First-principles data

| Compound | Space group | Case | Theory | Remark | Surface energy σ [J/m2] | lab value |
|---|---|---|---|---|---|---|
| L12 cerium trialuminide (111) | - | 9.9 Å thick film | DFT (r2SCAN) | - | 1.2 | - |
| bcc elemental tantalum (110) | - | 9.4 Å thick film | DFT-PBEsol | doubtful: it includes the strain energy of another functional's geometry | 2.6 | Ta (bcc, Im-3m): mean surface energy = 2.9 J/m² (best value, extrapolated to 0 K) |
| In2AlSb3 (11-20) | P3m1 | 9.0 Å thick film | PET-MAD-S 1.6 (machine-learned potential) | - | 0.5 | - |
| ThPb (11-20) | R-3m | 8.7 Å thick film | DFT (r2SCAN) | - | 0.9 | - |
| MgCdS2 (11-20) | P3m1 | 10.2 Å thick film | DFT-PBE | doubtful: it includes the strain energy of another functional's geometry | 0.4 | - |
| L12 FeNi3 (111) | - | 4.0 Å thick film | DFT-PBEsol | - | 2.4 | - |
| lanthanum yttriate (010) | C2/m | 5.7 Å thick film | DFT-PBE | doubtful: it includes the strain energy of another functional's geometry | 1.2 | - |
| L12 AuCu3 (111) | Pm-3m | 6.4 Å thick film | DFT-PBE | doubtful: it includes the strain energy of another functional's geometry | 1.3 | - |
| copper diselenide (100) | Pnnm | 7.5 Å thick film | DFT (LDA) | - | 0.7 | - |
| Sc3InAlN5 (110) | I4mm | 4.5 Å thick film | DFT-PBEsol | - | 1.1 | - |
| CaF2-type cobalt disilicide (110) | - | 9.5 Å thick film | DFT-PBEsol | doubtful: it includes the strain energy of another functional's geometry | 2.0 | - |
| sodium orthothiostannate (001) | P-421c | 10.5 Å thick film | WC | doubtful: it includes the strain energy of another functional's geometry | 0.4 | - |
| rutile vanadium(IV) oxide (100) | P42/mnm | 6.9 Å thick film | DFT (LDA) | doubtful: it includes the strain energy of another functional's geometry | 1.2 | - |
| rutile TiO2 | P42/mnm | (101) surface, 12.5 Å film | Buckingham (force field) | - | 1.9 | TiO2 (rutile, P42/mnm): mean surface energy = 2.2 J/m² (surface enthalpy) |
| fcc gold (111) | - | 7.1 Å thick film | PBEsol+D3 | doubtful: it includes the strain energy of another functional's geometry | 2.0 | Au (fcc, Fm-3m): mean surface energy = 1.4 J/m² |
| RbLi2H3 (11-20) | P-3m1 | 6.7 Å thick film | MACE-MPA-0 (machine-learned potential) | doubtful: the cells may differ in a second way, such as a distortion that only some of them made, so their differences needn't come from the stated change | -0.1 | - |